First-principles data

With LAK on r²SCAN geometries, we obtain for a Ga atom (bonded to 5 O at 1.88 to 2.17 Å) in Ga2O3 in the amorphous state (undefected host, quenched structure no. 3) (remark: such values missed their lab check; a learned potential made the glass) a quadrupole coupling C_Q of ⁷¹Ga of 13.8 MHz.
With optB86b-vdW on r²SCAN geometries, we obtain for solute Ni atoms in Ta2N (tantalum nitride) (space group P-31m) (chemical potentials bounded by the elemental phases or spontaneous vacancy formation, competing compounds not considered) (remark: the same calculation in r2SCAN missed its lab check) an equilibrium activation energy of diffusion by Ta vacancies, from its most stable site (Ta-rich) of 5.49 eV and an equilibrium activation energy of diffusion by Ta vacancies, from its most stable site (N-rich) of 3.94 eV.
With r²SCAN+rVV10, we obtain for one triplet O2 molecule in Si2N2O in the amorphous state (guest stationary in the most stable position of one cell, its centre 2.42 Å from the nearest atom of the empty glass, nearest guest–host pair O–O at 2.54 Å) (remark: a learned potential made the glass; the search can miss sites where the gas takes an electron or reacts) a Bader charge of the molecule of -0.09 e, a share of the free molecule's spin that stays on it of 0.97, a bond length in the molecule of 1.223 Å, a largest displacement of an atom of the glass of 0.14 Å and a strain energy of the glass of 0.12 eV.
Calculations on interstitial La in amorphous WN (atom relaxed after insertion at the largest voids, unweighted mean over sites) with r2SCAN (remark: not checked against measurements; a learned potential made the glass) yield a solution energy (against bulk La) of -1.48 eV.
With r2SCAN, we obtain for bromine at an interstitial site (Br_i) in diamond cubic Si (in the lowest-energy configuration along its migration path) (remark: a rival form or path lies close; this method missed its lab check) a relaxation volume (charge +1, Fermi level at the valence band top) of 24.6 Å³ and a relaxation volume (charge +1, Fermi level at the conduction band bottom) of 21.7 Å³.
With r²SCAN-D4//ωB97X-D3(BJ), we obtain for the gas-phase dissociative electron attachment e⁻ + P(tBu)Cl2 → P(tBu)Cl⁻ + Cl (remark: not checked against measurements) a thermochemical threshold energy at 0 K of 2.30 eV.
With PBE0-D3(BJ)//ωB97X-D3(BJ), we obtain for the gas-phase protolysis MoOCl4 + HI → MoOCl3I + HCl (remark: the same calculation in ωB97M-V missed its lab check on activation energies) an activation enthalpy at 298 K (from separated reactants, singlet path) of 40.1 kJ/mol.
With r2SCAN, we obtain for the Ag atom at the [1-210]-axis symmetric tilt grain boundary on the (10-12) plane of hcp Ru (Ru-site substitution at the loosest site, GB area per solute 0.69 nm²) (remark: this method missed its lab check) a segregation energy from a substitutional site in bulk Ru (negative if bound) of -0.64 eV.
With PBEsol ΔSCF on r²SCAN geometries, we obtain for Rh on Ge's site in diamond-cubic Ge (space group Fd-3m) (at the measured lattice, charge -1, atom: Ge with 1 Rh at 2.34 Å and 3 Ge at 2.47 to 2.49 Å, 2.3 Å from the defect) (remark: such values missed their lab check; one k-point can split like atoms by about 0.3 eV; less sure, as charge may have moved towards the hole) a core-level Ge 2p binding-energy shift (relative to the perfect crystal) of -0.40 eV.
Calculations on EtOH adsorbed on fluorinated bixbyite Y2O3(111), with 3.1 bridging F per nm² (coverage 0.52 × 10¹⁴ cm⁻², molecular state) with HSE06-D3//r²SCAN+rVV10 (remark: not checked against measurements) yield an adsorption energy (negative if bound) of -1.35 eV.
With PBE0-D3(BJ)/SMD//B3LYP-D4 with no outer waters, we obtain for the aqueous complexation of [Zn(H2O)6]²⁺ by C2H7NO yielding [Zn(C2H7NO)(H2O)4]²⁺ + 2 H2O (ligand, in any protonation state: ethanolamine) (remark: the same calculation in ωB97M-V/SMD missed its lab check; the method's mean absolute error on like measurements is 8.8 log units) a log10 of the binding constant at 25 °C of 7.1.
With r2SCAN, we obtain for a Zn atom (bonded to 5 O; 3.73 Å from the defect) at an O vacancy holding two H (charge +2; as one H on metal and a hydroxyl; the missing O was bonded to 2 Ga and 1 Zn; nearest metals Ga at 1.8 Å, Ga at 1.9 Å, Zn at 2.5 Å, Zn at 3.9 Å and Ga at 3.9 Å) in InGaZnO4 in the amorphous state (remark: not checked against measurements; a learned potential made the glass; without the cell's charged background, about 0.2 eV higher per unit of positive charge; with the core hole its sign may differ) an initial-state Zn 1s binding-energy shift (relative to its element's mean in the defect-free film) of 0.12 eV and an initial-state Zn 1s binding-energy shift (relative to the same atom without the defect) of -0.04 eV.
With r²SCAN ΔSCF on r²SCAN+rVV10 geometries, we obtain for a C atom (in C4H9S; bonded to 3 H and C) of reacted BuSH (split into C4H9S (on Ru) and H (on Ru)) on bare RuAl(110) (coverage 1.00 per nm²) (remark: not checked against measurements; other products may be lower) a core-level C 1s binding-energy shift (relative to C bonded to 3 H and C in gaseous BuSH, after adding the adsorbate-free surface's work function) of -1.24 eV, an initial-state part of the C 1s shift (relative to C bonded to 3 H and C in gaseous BuSH, after adding the adsorbate-free surface's work function) of 0.67 eV and a final-state (screening) part of the C 1s shift (relative to C bonded to 3 H and C in gaseous BuSH, after adding the adsorbate-free surface's work function) of -1.91 eV.
Calculations on the reaction between Al(C2H5)2 and Co(tmeda)Cl2 giving Al(C2H5)2Cl and Co(tmeda)Cl on the Al/Co-terminated (110) facet of CoAl (all species adsorbed) (tmeda: tetramethylethylenediamine) with r²SCAN+rVV10//rev-vdW-DF2 (remark: the same calculation in rev-vdW-DF2 missed its lab check; the energy of spin polarization is rev-vdW-DF2's; may be too high, as its change with spin is borrowed; only an estimate, as no saddle converged; the slab's lower magnetic state isn't used) yield an activation barrier from the separately adsorbed reactants of 0.31 eV.
Calculations on the silicon-vacancy pair (SiB–VB) in cubic BN (in the lowest-energy configuration along its migration path) with r2SCAN (remark: not checked against measurements) yield a relaxation volume (charge -2, Fermi level at the valence band top) of 9.2 Å³ and a relaxation volume (charge -2, Fermi level at the conduction band bottom) of 8.1 Å³.
With transition-state theory on rev-vdW-DF2//r²SCAN+rVV10, we obtain for the reaction O-H* + Hf(MeCp)2Me(OMe) → O-Hf(MeCp)2Me* + MeOH (Hf(MeCp)2Me(OMe) = methoxo(methyl)bis(methylcyclopentadienyl)hafnium) at a full inhibitor layer of (dimethylamino)trimethylsilane (bound by SiMe3(NMe2) + H* → SiC3H9* + C2H7N; 2.8 per nm²) on amorphous SiO2 with 4.1 OH/nm² (1.45 nm² slab cell, gas phase at 10 Pa) (remark: not checked against measurements; a higher saddle may lie on the way; one patch of a glass that a learned potential made; the slab has a lower form; with estimated vibrations) a Arrhenius activation energy of the reaction from the adsorbed state (250 °C) of 3.27 eV, a log10 of the rate constant of the reaction from the adsorbed state in s⁻¹ (250 °C) of -21.4 and a log10 of the reaction probability per collision (250 °C) of -35.2.
With r²SCAN ΔSCF, we obtain for amorphous indium gallium zinc oxide with an atomic ratio of In:Ga:Zn = 3:1:2 (undefected host, quenched structure no. 7) (remark: such values missed their lab check; a learned potential made the glass) a change in the mean binding-energy difference O 1s less In 3d (relative to crystalline In2O3) of 0.00 eV, a change in the mean binding-energy difference O 1s less Ga 2p (relative to crystalline β-Ga2O3) of -0.44 eV and a change in the mean binding-energy difference O 1s less Zn 2p (relative to crystalline ZnO) of -0.44 eV.
With LDA, we obtain for Be/Ti co-substituted wurtzite AlN with cation-site fractions of 16.7% Be and 16.7% Ti (zero external stress, random alloy modelled by one Al32Be8Ti8N48 SQS) (remark: not checked against measurements) a lattice constant a of 3.093 Å and a lattice constant c of 4.819 Å.
With r²SCAN with semicore states, we obtain for an O atom (bonded to 1 Ga and 3 Zn at 1.88 to 2.04 Å) in amorphous indium gallium zinc oxide with an atomic ratio of In:Ga:Zn = 5:1:3 (undefected host, quenched structure no. 2) (remark: such values missed their lab check; a learned potential made the glass) a quadrupole coupling C_Q of ¹⁷O of -1.61 MHz.
Calculations on gaseous Mg(acac)2(AsH3) (acac: acetylacetonato) with PBE0-D3(BJ) yield a dipole moment of 0.35 D, a HOMO energy of -6.66 eV, a calculated HOMO-LUMO gap of 5.36 eV, a zero-point energy of 654.5 kJ/mol, a standard entropy at 298 K of 662 J/(mol K) and a harmonic wavenumber of the strongest infrared band of 1650 cm-1.
With HISS, we obtain for V_O defect in the interface region of a-HfO2 on a-SiO2 (5.5 Å into the amorphous HfO2 from interface 1, total charge +1, reaction: H in the O vacancy → the vacancy + H on a nearby anion) (remark: one path at one site in one model; not checked against measurements) a forward barrier of 3.06 eV.
With optB88-vdW//rev-vdW-DF2, we obtain for the reaction Ti(N(CH3)2)2Cl2* + H* → Ti(N(CH3)2)Cl2* + HN(CH3)2* on Si-terminated C54-TiSi2(111) (remark: this method puts whole depositions too far uphill) a reaction energy (each species adsorbed separately) of 0.24 eV.
With scalar-relativistic r²SCAN, we obtain for the isolated neutral Zr–Re diatomic system (minimum-energy electronic state among those found) an energy of the next electron configuration found above the lowest (0.8 Å apart) of 0.99 eV, an energy of the next electron configuration found above the lowest (1.8 Å apart) of 0.01 eV and an energy of the next electron configuration found above the lowest (2 Å apart) of 0.93 eV.
Calculations on H interstitial near the Si(110) interface with SiO2 (d = 1.5 Å into Si from interface 1, 2-fold Si coordination for q = +1, 1-fold for q = -1) with HSE06 (remark: one site in one model) yield a net spin moment (charge state 0) of 1 μB, a length of the H atom's shortest bond, to Si (charge state 0) of 1.519 Å, an intrinsic atomic orbital (IAO) charge of the H atom (charge state 0) of -0.16 e and a largest Hirshfeld spin of one atom, on Si (charge state 0) of 0.41 μB.